Simulation summary

Calculations on the gas-phase ligand exchange Mo(CH2CHCH2)Cp(CO)2 + Al(C2H5)3 → Mo(C2H5)Cp(CO)2 + Al(CH2CHCH2)(C2H5)2 with ωB97X-D3(BJ) yield a Mo-C distance (reacting bond in the first reactant) of 2.20 Å, a Mo-C Mayer bond order (reacting bond in the first reactant) of 1.98, a Hirshfeld charge on the Mo in the first reactant of 0.38 e, a Al-C distance (reacting bond in the second reactant) of 1.96 Å, a Al-C Mayer bond order (reacting bond in the second reactant) of 1.03 and a Hirshfeld charge on the Al in the second reactant of 0.57 e.